Simulation summary

1. monoclinic ZrO2 in P21/c, Ba on Zr's site, charge -1, spin 1/2, about C1 symmetry, nucleus: Zr with 7 O at 2.01 to 2.74 Å, 2.74 Å from the atom with the most spin: DD-PBE0 on HSE06 geometries (remark: this charge is never the stable one; the isotropic part is numerically unsure by about 3 MHz; the isotropic part lacks core polarization) a_iso(⁹¹Zr) 9.21 MHz
2. ordered Hf0.5Zr0.5O2 in #7, defect pair of Si incorporated on the Hf sublattice and W incorporated on the Hf sublattice, polar orthorhombic phase, Hf and Zr in alternate (001) planes, charge 0, spin 1, about C1 symmetry, nucleus: Zr with 7 O at 2.11 to 2.30 Å, 3.36 Å from the atom with the most spin: DD-PBE0 on HSE06 geometries (remark: hardly checked against measurements for such a metal; the isotropic part is numerically unsure by about 3 MHz; the isotropic part lacks core polarization) a_iso(⁹¹Zr) -5.62 MHz